{"compound": "ScCu5S4", "space_group": "#12", "method": "r²SCAN", "ΔEf [eV atom⁻¹]": -0.68}